Calculated properties

Within GGA-PBEsol, Ti-site vanadium (next to 1 Rh and 12 Ti) in Ti$_{5}$Rh (No. 123) (1 in 20) is found to have a DOS near E$_{F}$ (about ±0.4 eV) of 1.280 states/eV per atom.
Within GGA-PBEsol, an isolated sheet of PtInF$_{6}$ (No. 12) (1 layer) is found to have a workfunction of 6.27 eV.
Within LDA, the (010) surface of PtAuAg2 (C2/m) (5.6 Å film) is found to have a workfunction of 4.90 eV.
SrGaN (P4/nmm) was studied in HSE, where its calculated E$_{g}$ equals 0.00 eV.